DFT results

## GaNi₈Pt₂ (C2/m)
r2SCAN meta-GGA results
electronic density of states near the Fermi level (within about 0.4 eV): 0.986 states/eV per atom
spin polarization near EF: -59.10 %
highest spin magnetic moment among all atomic sites: 0.698 Bohr magnetons

## MoN₄Nb₃ (P-6m2), neutral nitrogen-site vacancy (next to 6 Nb), simulation box of 32 atoms
DFT (PBEsol) results
electronic density of states near the Fermi level (within about 0.4 eV): 0.429 states/eV per atom